Calculated properties

Formula	Space group	System	Functional	Remark	a_iso(⁹¹Zr) [MHz]
monoclinic ZrO2	P21/c	Nb-on-Zr substitution neighboring a Sc-on-Zr substitution, charge +1, spin 1/2, about C1 symmetry, nucleus: Zr with 7 O at 2.04 to 2.27 Å, 2.18 Å from the atom with the most spin	PBEsol on HSE06 geometries	a lower, rearranged state exists; the isotropic part is numerically unsure by about 3 MHz; the isotropic part lacks core polarization	7.04